r²SCAN, from the Fermi surface predicts that TiZr₅Sc₃ (P6̄2m) has a mean plasma frequency of 2.95 eV.
HSE predicts that AlPtTa (P6₃/mmc) has a magnetic moment of 0.00 μB/atom.